Simulation summary

thortveitite-type indium digermanate(110) surface, 15.7-Å-thick slab / PBE0@PBE / E_vac − E_VBM 9.2 eV
K4AgAuBiSb (Cm, monoclinic) / PET-OMat-S+D3(BJ) (machine-learned potential) / cell volume per atom 33 Å³/atom
NaSn2As2 (R-3m), (11-20) surface, 6.1 Å film / PBEsol / WF 4.4 eV
Ca3Ag3P2As(10-10) surface (P-62m, hexagonal), 6.0-Å-thick slab / PET-MAD-S 1.6 (machine-learned potential) / surface formation energy 1.1 J m⁻²
ScAlN2 (P3m1), (11-20) surface, 8.3 Å film / MACE-MPA-0 (machine-learned potential) / surface formation energy 1.4 J m⁻²
Bi4Sb2Te9, neutral Bi on the Te site (next to 3 Bi) in a sheet, 30-atom supercell, referenced to the pure elements / r²SCAN / defect formation energy 1.2 eV
MnCoFe5Ni (P4/mmm, tetragonal) / PET-OMat-S (machine-learned potential) / C44 110.8 GPa / ω_max(Γ) of the simulation cell 313.1 cm^-1
ordered HgS0.5Se0.5 (P3m1, trigonal) / PBEsol / unit cell dimension a 4.252 Å / c lattice constant 6.963 Å / D_calc 7.803 g/cm3 / mean nearest-neighbour (NN) spacing 2.579 Å / smallest interatomic separation 2.551 Å